Calculated properties

HSE06 on r²SCAN+rVV10 geometries gives planar-constrained hexagonal h-Al0.75Sc0.25N with 4.17% of the cations replaced by Y (fully relaxed, single Al34Sc12Y2N48 SQS) (remark: not checked against measurements) a relative energy (wurtzite phase = 0) of 125.7 meV per formula unit. r²SCAN+rVV10 predicts that SnF4 adsorbed on bare Cu(111) (coverage 1.14 per nm², intact) (remark: this method missed its lab check; partly dissociated, with a bond stretched by over 18%) has an energy of adsorption, negative when adsorption is favorable of -2.66 eV. r²SCAN gives barium-doped HfO2, monoclinic P21/c polymorph, 3.12% cation-site substitution, 1.56% of O sites vacant as compensation (epitaxially strained to the (111) plane of the polar phase at -2% biaxial strain, in its own lowest-energy orientation, single Hf31BaO63 SQS) (remark: not checked against measurements; the monoclinic phase is strongly distorted) a shortest edge length of the pseudo-cubic unit cell of 5.063 Å, an intermediate pseudocubic lattice parameter of 5.150 Å and a longest cell edge in the pseudocubic setting of 5.373 Å. r²SCAN predicts that the polar Pca2₁ phase of ZrO2 with 12.5 cat.% Gd and 12.5 cat.% Nb (zero stress, single Zr24Gd4Nb4O64 SQS, single domain, axis 1 ∥ long axis, axis 3 ∥ P (fluorite reference)) (remark: not checked against measurements; uncertain, as one strain is very soft) has a piezoelectric charge coefficient (d33) of -5.0 pm/V, a piezoelectric charge coefficient (d31) of -13.8 pm/V, a piezoelectric charge coefficient (d32) of -4.0 pm/V, a piezoelectric charge coefficient (d15) of -7.4 pm/V and a piezoelectric charge coefficient (d24) of 11.7 pm/V.